Computed values

GaNaRb2O3 (C2/m) by r2SCAN => average volume of rubidium atoms by Bader partitioning 24.1 Å³, average volume of sodium atoms by Bader partitioning 9.0 Å³, average volume of gallium atoms by Bader partitioning 9.3 Å³, average volume of oxygen atoms by Bader partitioning 18.4 Å³
Cu2MgSc (Fm-3m) by r2SCAN => average volume of scandium atoms by Bader partitioning 11.4 Å³, average volume of magnesium atoms by Bader partitioning 5.9 Å³, average volume of copper atoms by Bader partitioning 23.3 Å³
Co2YGeSi (I4mm) by r2SCAN => average volume of yttrium atoms by Bader partitioning 14.4 Å³, average volume of cobalt atoms by Bader partitioning 13.7 Å³, average volume of germanium atoms by Bader partitioning 17.9 Å³, average volume of silicon atoms by Bader partitioning 15.0 Å³
Al2CdSe2S2 (C2) by r2SCAN => average volume of cadmium atoms by Bader partitioning 20.7 Å³, average volume of aluminum atoms by Bader partitioning 5.7 Å³, average volume of selenium atoms by Bader partitioning 36.5 Å³, average volume of sulfur atoms by Bader partitioning 32.7 Å³
NiSeO3 (Pnma) by r2SCAN+U => average volume of nickel atoms by Bader partitioning 9.1 Å³, average volume of selenium atoms by Bader partitioning 11.5 Å³, average volume of oxygen atoms by Bader partitioning 11.5 Å³
VPbRbS4 (P21/m) by r2SCAN+rVV10 => average volume of rubidium atoms by Bader partitioning 27.9 Å³, average volume of lead atoms by Bader partitioning 23.8 Å³, average volume of vanadium atoms by Bader partitioning 9.5 Å³, average volume of sulfur atoms by Bader partitioning 32.3 Å³
Bi3In5 (Cmmm) by r2SCAN+rVV10 => average volume of indium atoms by Bader partitioning 26.7 Å³, average volume of bismuth atoms by Bader partitioning 31.0 Å³
PtPd3Ca6 (P21/m) by r2SCAN => average volume of calcium atoms by Bader partitioning 16.6 Å³, average volume of palladium atoms by Bader partitioning 42.5 Å³, average volume of platinum atoms by Bader partitioning 39.0 Å³
Na5H7S4O18 (P-1) by r2SCAN => average volume of sodium atoms by Bader partitioning 8.7 Å³, average volume of hydrogen atoms by Bader partitioning 1.5 Å³, average volume of sulfur atoms by Bader partitioning 3.5 Å³, average volume of oxygen atoms by Bader partitioning 16.6 Å³
TiPt5Zn4 (P4/mmm) by r2SCAN => average volume of titanium atoms by Bader partitioning 9.4 Å³, average volume of platinum atoms by Bader partitioning 18.8 Å³, average volume of zinc atoms by Bader partitioning 10.2 Å³
IrKCs2Cl6 (Fm-3m) by r2SCAN+rVV10 => average volume of cesium atoms by Bader partitioning 38.2 Å³, average volume of potassium atoms by Bader partitioning 18.7 Å³, average volume of iridium atoms by Bader partitioning 14.7 Å³, average volume of chlorine atoms by Bader partitioning 30.4 Å³
Au2BaGeSe4 (I222) by r2SCAN+rVV10 => average volume of barium atoms by Bader partitioning 28.7 Å³, average volume of gold atoms by Bader partitioning 27.1 Å³, average volume of germanium atoms by Bader partitioning 15.3 Å³, average volume of selenium atoms by Bader partitioning 30.4 Å³
MnZnMgSiO6 (Cmce) by r2SCAN+U => average volume of magnesium atoms by Bader partitioning 4.4 Å³, average volume of zinc atoms by Bader partitioning 10.2 Å³, average volume of manganese atoms by Bader partitioning 7.2 Å³, average volume of silicon atoms by Bader partitioning 2.9 Å³, average volume of oxygen atoms by Bader partitioning 13.6 Å³
BaGeSi (Pmmm) by r2SCAN => average volume of barium atoms by Bader partitioning 28.6 Å³, average volume of germanium atoms by Bader partitioning 31.2 Å³, average volume of silicon atoms by Bader partitioning 24.6 Å³
HfNbSb (Pnma) by r2SCAN => average volume of hafnium atoms by Bader partitioning 16.7 Å³, average volume of niobium atoms by Bader partitioning 18.5 Å³, average volume of antimony atoms by Bader partitioning 26.6 Å³
Au3Nb2Ta4C3 (C2/c) by r2SCAN => average volume of tantalum atoms by Bader partitioning 12.9 Å³, average volume of niobium atoms by Bader partitioning 12.8 Å³, average volume of gold atoms by Bader partitioning 22.3 Å³, average volume of carbon atoms by Bader partitioning 11.1 Å³
Y3LiSi2O8F2 (C2/c) by r2SCAN => average volume of lithium atoms by Bader partitioning 3.6 Å³, average volume of yttrium atoms by Bader partitioning 12.0 Å³, average volume of silicon atoms by Bader partitioning 2.8 Å³, average volume of oxygen atoms by Bader partitioning 14.6 Å³, average volume of fluorine atoms by Bader partitioning 13.5 Å³
In4RhBa (Pmma) by r2SCAN => average volume of barium atoms by Bader partitioning 28.2 Å³, average volume of rhodium atoms by Bader partitioning 22.4 Å³, average volume of indium atoms by Bader partitioning 25.8 Å³
AcLa2O4Br (P4/mmm) by r2SCAN => average volume of lanthanum atoms by Bader partitioning 22.2 Å³, average volume of actinium atoms by Bader partitioning 20.9 Å³, average volume of oxygen atoms by Bader partitioning 15.2 Å³, average volume of bromine atoms by Bader partitioning 40.7 Å³
Sn3Ir2RhY3 (P-62m) by r2SCAN => average volume of yttrium atoms by Bader partitioning 14.7 Å³, average volume of rhodium atoms by Bader partitioning 21.4 Å³, average volume of iridium atoms by Bader partitioning 27.8 Å³, average volume of tin atoms by Bader partitioning 22.5 Å³
PdY2Ge2 (C2/m) by r2SCAN => average volume of yttrium atoms by Bader partitioning 16.4 Å³, average volume of palladium atoms by Bader partitioning 22.2 Å³, average volume of germanium atoms by Bader partitioning 24.6 Å³
Al3Pd4La2Ge (P-4m2) by r2SCAN => average volume of lanthanum atoms by Bader partitioning 21.9 Å³, average volume of palladium atoms by Bader partitioning 26.1 Å³, average volume of aluminum atoms by Bader partitioning 9.9 Å³, average volume of germanium atoms by Bader partitioning 18.6 Å³
PdNa2O2 (Immm) by r2SCAN => average volume of sodium atoms by Bader partitioning 8.6 Å³, average volume of palladium atoms by Bader partitioning 22.2 Å³, average volume of oxygen atoms by Bader partitioning 14.0 Å³
FeSrN3 (Cmcm) by r2SCAN => average volume of strontium atoms by Bader partitioning 17.6 Å³, average volume of iron atoms by Bader partitioning 9.9 Å³, average volume of nitrogen atoms by Bader partitioning 13.8 Å³
NaICl6 (C2/c) by r2SCAN+rVV10 => average volume of sodium atoms by Bader partitioning 10.3 Å³, average volume of iodine atoms by Bader partitioning 16.9 Å³, average volume of chlorine atoms by Bader partitioning 31.6 Å³
Ba2B2O5 (P21/c) by r2SCAN => average volume of barium atoms by Bader partitioning 25.4 Å³, average volume of boron atoms by Bader partitioning 1.8 Å³, average volume of oxygen atoms by Bader partitioning 17.7 Å³
MoPa2CaO8 (Cmmm) by r2SCAN => average volume of calcium atoms by Bader partitioning 12.0 Å³, average volume of protactinium atoms by Bader partitioning 16.1 Å³, average volume of molybdenum atoms by Bader partitioning 10.9 Å³, average volume of oxygen atoms by Bader partitioning 14.5 Å³
Nb2TaB4 (Immm) by r2SCAN => average volume of tantalum atoms by Bader partitioning 11.5 Å³, average volume of niobium atoms by Bader partitioning 12.8 Å³, average volume of boron atoms by Bader partitioning 8.9 Å³
AuPd12Hf3 (P4/mmm) by r2SCAN => average volume of hafnium atoms by Bader partitioning 12.3 Å³, average volume of palladium atoms by Bader partitioning 16.4 Å³, average volume of gold atoms by Bader partitioning 18.1 Å³
Ti2W2Rh (I4/mmm) by r2SCAN => average volume of titanium atoms by Bader partitioning 9.7 Å³, average volume of tungsten atoms by Bader partitioning 18.4 Å³, average volume of rhodium atoms by Bader partitioning 20.7 Å³
TlPb4Sb3O13 (R3m) by r2SCAN => average volume of thallium atoms by Bader partitioning 15.4 Å³, average volume of lead atoms by Bader partitioning 21.8 Å³, average volume of antimony atoms by Bader partitioning 9.0 Å³, average volume of oxygen atoms by Bader partitioning 13.5 Å³
Ba9Ge4O (I4/m) by r2SCAN => average volume of barium atoms by Bader partitioning 32.0 Å³, average volume of germanium atoms by Bader partitioning 51.0 Å³, average volume of oxygen atoms by Bader partitioning 16.6 Å³